Calculated properties

Formula & Symmetry & Case & Method & Remark & Result \\
\hline
F atom adsorbed on bare TiN(100) & - & at an adsorbate coverage of 0.86 per square nanometre & RPBE & - & shortest F(adsorbate)-Ti(surface) bond length 1.85 Å \\
gas-phase reaction Co(C2Me2)(CO)2(NO) → Co(CO)2(NO) + butyne & - & C2Me2: 2-butyne, butyne: 2-butyne & ωB97M-V//PBE0-D3(BJ) & this method missed its lab check; the functionals disagree widely; spin-contaminated & reaction enthalpy for bond cleavage at 298 K 78.8 kJ mol⁻¹; ΔG$_{rxn}$ at 298 K and 1 bar 29 kJ mol⁻¹; ΔG$_{rxn}$ at 500 K and 1 bar -6 kJ mol⁻¹; ΔG$_{rxn}$ at 700 K and 1 bar -39 kJ mol⁻¹ \\
amorphous ternary oxide containing indium and gallium in a mole ratio of 2 to 1 & - & 13 O atoms (those within 4 Å of the defect) at interstitial H (charge -1; as H on metal; nearest metals In at 1.9 Å, In at 1.9 Å, Ga at 2.5 Å, Ga at 2.6 Å and In at 3.2 Å) & DFT (r2SCAN) & not checked against measurements; a learned potential made the glass; usually not the lowest form at this charge; includes a lasting rearrangement of the glass; without the cell's charged background, about 0.2 eV higher per unit of positive charge & average O 1s XPS binding-energy shift (initial-state approximation, referenced to the same atoms without the defect) -0.13 eV \\
gaseous SnMe(NH2)2 & - & name: diamido(methyl)tin & binary-encounter-Bethe (BEB) theory on Hartree-Fock orbitals with an ωB97M-V threshold & not checked against measurements & maximum total electron-impact ionization cross section 12.2 Å²; electron energy at the ionization cross section maximum 70 eV \\
Mo & Im-3m, #229 & coherent twin boundary on (112), 3% tensile strain normal to the plane, including the work done against the constant normal stress & DFT (r2SCAN) & rough & dilatation normal to the fault plane 0.09 Å \\
gaseous PtCl4 & - & name: platinum tetrachloride & r²SCAN-D4//ωB97X-D3(BJ) & not checked against measurements; a ground state's spin is unsure & AIE (cation rearranges) 10.85 eV \\
P21/c ZrO$_{2}$ with 6.25% of the cations replaced by Ag, charge-balanced by O vacancies at 4.69% site concentration & - & zero pressure, one Zr$_{30}$Ag$_{2}$O$_{61}$ SQS & DFT (PBEsol) & not checked against measurements & minimum pseudocubic lattice parameter 5.138 Å; second-longest pseudocubic lattice parameter 5.201 Å; maximum pseudocubic lattice parameter 5.316 Å \\
ReO$_{2}$F + O⁺ dissociation channel of isolated ReO$_{3}$F⁺ & - & - & ωB97M-V//ωB97X-D3(BJ) & not checked against measurements & E$_{diss}$ at 0 K 7.19 eV \\